DFT results

Q: What does DFT (r2SCAN) give for Na<sub>2</sub>RhTeO<sub>6</sub> (R3, rhombohedral)?
A: The formation energy per atom is -1.37 eV/atom.

Q: What does r²SCAN+rVV10 give for Tl<sub>4</sub>BiCl<sub>7</sub> (C2/m, monoclinic)?
A: The principal component of the electric field gradient at the bismuth site is 24.4 ×10²¹ V/m², the Bi quadrupolar asymmetry parameter η<sub>Q</sub> is 0.56, the Bi NQCC (absolute value) is 249 MHz and the position of the highest-frequency peak in the bismuth NQR spectrum is 40.4 MHz.

Task: estimate the DFT (r2SCAN) result for Zr<sub>2</sub>TaIn (P4/mmm, tetragonal).
Answer: reflectance (λ = 450 nm) 53 %, reflectance (λ = 550 nm) 47 %, reflectance (λ = 633 nm) 48 % and reflectance (λ = 650 nm) 48 %

Q: What does DFT (r2SCAN) give for TiNbAs (Pmmn, orthorhombic)?
A: The average partial charge on titanium by Bader partitioning is 1.25 e, the average partial charge on niobium by Bader partitioning is 0.41 e and the average partial charge on arsenic by Bader partitioning is -1.67 e.

Task: estimate the DFT (r2SCAN) result for RbLiZnH<sub>4</sub> (P2<sub>1</sub>/m, monoclinic).
Answer: average Bader volume per Rb atom 27.9 Å³, average Bader volume per Li atom 3.9 Å³, average Bader volume per Zn atom 16.5 Å³ and average Bader volume per H atom 12.8 Å³

Task: estimate the DFT (r2SCAN) result for V<sub>2</sub>Se (C2/m, monoclinic).
Answer: electron occupation of the 3d subshell per vanadium atom 4.0, occupied V 3d band centre relative to E<sub>F</sub> -1.63 eV, electron occupation of the 4p subshell per selenium atom 4.5 and occupied Se 4p band centre relative to E<sub>F</sub> -4.82 eV

Task: estimate the DFT (r2SCAN) result for Lu<sub>5</sub>Si<sub>3</sub>C (P6<sub>3</sub>/mcm, hexagonal).
Answer: unscreened Drude plasma energy 2.33 eV, lowest bare plasma energy over all polarisations 1.53 eV, lowest-energy plasmon 15.78 eV, solar absorptance of an opaque sample 51 %, daylight transmittance of a 10 nm film 28 % and spectral width of the indefinite-permittivity range 0.00 eV

Q: What does DFT (r2SCAN) give for K<sub>2</sub>Ag<sub>2</sub>TeO<sub>6</sub> (C2/m, monoclinic)?
A: The splitting between the top valence band and the next same-spin band is 0.02 eV.

Task: estimate the DFT (r2SCAN) result for VCo<sub>2</sub>Zn (Fm-3m, cubic).
Answer: unscreened Drude plasma energy 3.44 eV, lowest-energy plasmon 15.94 eV, solar absorptance of an opaque sample 41 %, daylight transmittance of a 10 nm film 10 % and absorptive part ε<sub>2</sub> of the interband dielectric function averaged from 800 to 2500 nm 26

Q: What does DFT (r2SCAN) give for Hf9Re4Fe (P63/mmc)?
A: The Hf 5d partial density of states at the Fermi level per eV per Hf atom is 0.60, the Re 5d partial density of states at the Fermi level per eV per Re atom is 0.53 and the Fe 3d partial density of states at the Fermi level per eV per Fe atom is 0.66.

Task: estimate the r²SCAN shifted to the HSE06 gap result for SrGeSeO<sub>6</sub> (P312, trigonal).
Answer: RI at 589 nm (polarization ⊥ c) 1.84 and refractive index n<sub>c</sub> at 589 nm 1.80

Task: estimate the r²SCAN+rVV10 result for CsHf2Br9 (P2/c).
Answer: hole effective mass at 10° from [10−1] 3.3 m_e, hole effective mass along the b axis 3.7 m_e and hole effective mass at 6° from [101] 8.4 m_e

Task: estimate the DFT (r2SCAN) result for ZrTaRu (Cmcm).
Answer: reflectance (λ = 450 nm) 55 %, reflectance (λ = 550 nm) 60 %, reflectance (λ = 633 nm) 61 % and reflectance (λ = 650 nm) 61 %

Q: What does DFT (r2SCAN) give for Rh2IrPt (P4/mmm)?
A: The bulk modulus K is 301 GPa.

Task: estimate the DFT (r2SCAN) result for VMoIrSi (F-43m, cubic).
Answer: nearest-neighbour Mo–Si distance 2.60 Å, nearest-neighbour V–Ir distance 2.60 Å and nearest-neighbour V–Mo distance 2.60 Å

Q: What does DFT (r2SCAN) give for TaV<sub>2</sub>Sn (Ama2, orthorhombic)?
A: The magnetization is 0.16 T and the degree of spin polarisation at the Fermi energy is -37 %.

Q: What does DFT (r2SCAN) give for Ba3InGe (Fmmm)?
A: The Ba 5d partial density of states at the Fermi level per eV per Ba atom is 0.44, the In 5s partial density of states at the Fermi level per eV per In atom is 0.011, the In 5p partial density of states at the Fermi level per eV per In atom is 0.75, the Ge 4s partial density of states at the Fermi level per eV per Ge atom is 0.014 and the Ge 4p partial density of states at the Fermi level per eV per Ge atom is 0.54.

Task: estimate the DFT (r2SCAN) result for Eu<sub>2</sub>AgSi<sub>3</sub> (Fddd, orthorhombic).
Answer: worst-axis ρ<sub>0λ</sub> 98.6 ×10⁻¹⁶ Ω m² and transport spin polarization 82 %

Q: What does r²SCAN+rVV10 give for K2AgSnCl8 (P-1)?
A: The magnitude of the Ag spin magnetic moment with spin-orbit coupling is 0.38 Bohr magnetons.

Task: estimate the DFT (r2SCAN) result for Co<sub>4</sub>ZnGe<sub>2</sub> (R-3m, rhombohedral).
Answer: Co 3d partial density of states at the Fermi level per eV per Co atom 0.60, Zn 3d partial density of states at the Fermi level per eV per Zn atom 0.020, Ge 4s partial density of states at the Fermi level per eV per Ge atom 0.023 and Ge 4p partial density of states at the Fermi level per eV per Ge atom 0.14

Task: estimate the r²SCAN shifted to the HSE06 gap result for K2(N3)Br (P4/mbm).
Answer: RI at 589 nm (polarization ⊥ c) 1.82 and refractive index n<sub>c</sub> at 589 nm 1.57

Q: What does r²SCAN+rVV10 give for CrTe2 (Cmce)?
A: The principal component of the electric field gradient at the chromium site is -0.42 ×10²¹ V/m², the Cr quadrupolar asymmetry parameter η<sub>Q</sub> is 0.78, the Cr NQCC (absolute value) is 1.51 MHz, the position of the highest-frequency peak in the chromium NQR spectrum is 0.827 MHz, the principal component of the electric field gradient at the tellurium site is -5.83 ×10²¹ V/m² and the Te quadrupolar asymmetry parameter η<sub>Q</sub> is 0.01.

Q: What does DFT (r2SCAN) give for SrCa<sub>2</sub>Ag<sub>2</sub>Al<sub>7</sub> (R-3m, rhombohedral)?
A: The bulk modulus K is 68 GPa.

Q: What does r²SCAN shifted to the HSE06 gap give for MgNb<sub>4</sub>O<sub>10</sub> (P1, triclinic)?
A: The calculated absorption onset relative to the band gap is 0.06 eV, the direct-transition absorption onset at α = 10 × 10⁴ cm⁻¹ is 1.75 eV, the 589 nm absorption coefficient due to k-conserving transitions is 25 per μm and the maximum theoretical PV efficiency for a 0.5-micrometer-thick absorber (direct absorption only) is 31.3 %.

Q: What does hybrid DFT (HSE06) give for YbPd(CO<sub>3</sub>)<sub>2</sub> (P-1, triclinic)?
A: The calculated electronic band gap is 0.91 eV.

Task: estimate the r²SCAN+rVV10 result for RbNa<sub>2</sub>Np<sub>3</sub>S<sub>8</sub> (Cm, monoclinic).
Answer: hole effective mass at 16° from the a axis 3.1 m_e, hole effective mass along the b axis 9.8 m_e and effective hole mass along a direction tilted 16° from the normal to the a–b plane 15 m_e

Q: What does r²SCAN shifted to the HSE06 gap give for Li2PuAsN (I4/mcm)?
A: The RI at 589 nm (polarization ⊥ c) is 3.29 and the refractive index n<sub>c</sub> at 589 nm is 2.84.

Q: What does DFT (r2SCAN) give for Rb3BaMg2F9 (P-3m1)?
A: The conduction-band effective mass is 0.61 m_e.

Task: estimate the r²SCAN+rVV10 result for Zn<sub>3</sub>Si<sub>4</sub>O<sub>10</sub>(OH)<sub>2</sub> (P-1, triclinic).
Answer: electron effective mass at 9° from the a axis 0.42 m_e, electron effective mass at 12° from the normal to the ac plane 0.43 m_e and electron effective mass perpendicular to the ab plane 0.53 m_e

Task: estimate the r²SCAN+U result for FePdTeO<sub>6</sub> (C2, monoclinic).
Answer: ΔE<sub>hull</sub> 66 meV/atom, density 6.27 g/cm^3 and ΔH<sub>f</sub> (incl. SOC) -1.079 eV/atom

Task: estimate the r²SCAN+rVV10 result for BaCaZnBi<sub>2</sub> (Cmc2<sub>1</sub>, orthorhombic).
Answer: formation energy per atom -0.89 eV/atom

Q: What does DFT (r2SCAN) give for AgGa<sub>3</sub>Al<sub>6</sub> (Cmc2<sub>1</sub>, orthorhombic)?
A: The average Bader volume per Ag atom is 24.4 Å³, the average Bader volume per Ga atom is 22.0 Å³ and the average Bader volume per Al atom is 14.3 Å³.